When InGaO3 in C2/m is calculated with WC, the electron effective mass is 0.18 electron masses.
When SnGeN2 in Ima2, no. 46 (+1.5% biaxial strain in the (001) plane, other dimensions held) is calculated with DFT-PBEsol, the hole mass (harmonic mean over directions) is 0.603 m_e, the energy relative to the unstrained cell is 4.303 meV/atom and the mean in-plane stress, positive in tension is 3.709 GPa.
When HfTiCN in R3m, no. 160 (+1% uniaxial strain along [11-20]) is calculated with DFT-PBE, the volume is 11.1 Å³ per atom.
When TlO4Cl in F-43m (+2.25% biaxial strain in the (110) plane) is calculated with GW (G0W0 from PBE), the computed smallest direct gap is 6.994 eV.
We ran DFT-PBE on ferroelectric LiTaO3 in R3c (-1.2% biaxial strain in the (0001) plane) and found that its computed smallest direct gap is 3.757 eV. As measured, unstrained LiTaO3 (R3c) has a smallest direct gap of 4.9 eV (298 K).
When Nb2O5 in Pbam is calculated with DFT (r2SCAN), the static dielectric constant is 19.5. Experimentally, Nb2O5 (amorphous) has a static permittivity of 40.
When NiRuFe2B2 in Fmm2, no. 42 is calculated with DFT-PBE, the density of states within about 0.2 eV of the Fermi level is 0.798 states/eV per atom, the spin polarisation near the Fermi level is -29.95 % and the largest spin moment on one atom is 2.088 μB.
We ran rev-vdW-DF2 on PbSi2C2Sn in P3m1 and found that its volume is 16.9 Å³ per atom.
We ran DFT-PBEsol on Heusler MnNi2Sn in Fm-3m (-2% uniaxial strain along [110]) and found that its density is 9.150 g/cm³, its mean distance to the nearest neighbour is 2.572 Å, its shortest distance from Mn to its first shell of neighbours is 2.570 Å, its longest distance from Mn to its first shell of neighbours is 2.590 Å and its mean transverse strain is 0.880 %.
When Zn4GeSiO8 in P3m1, no. 156 is calculated with rigid-ion Morse (force field) (remark: without LO-TO splitting), the highest zone-center phonon is 897 cm⁻¹.
When Mg3SSeTe in Imm2, no. 44 is calculated with DFT-PBEsol, the static dielectric constant is 7.5.
We ran DFT-PBE on AlInSb2 in R3m, no. 160 (+0.75% biaxial strain in the (0001) plane) and found that its hole mass (harmonic mean over directions) is 0.072 m_e.
We ran optB88-vdW on SrBaHf2O6 in P4/mmm (+1.6% biaxial strain in the (110) plane) and found that its computed smallest direct gap is 3.679 eV.
When GeS in F-43m is calculated with rev-vdW-DF2, the formation energy is -0.03 eV per atom. In the lab, GeS (orthorhombic, Pnma) shows a formation enthalpy of -69 kJ/mol.
When TaZrSi2 in Pmmm, no. 47 is calculated with PET-MAD-S 1.6 (machine-learned potential), the lowest optical phonon at the zone centre (negative if imaginary) is -138.4 cm⁻¹.
When NiFe2Mn in P3m1, no. 156 is calculated with MEAM (force field), the lowest optical phonon at the zone centre (negative if imaginary) is 85.26 cm⁻¹.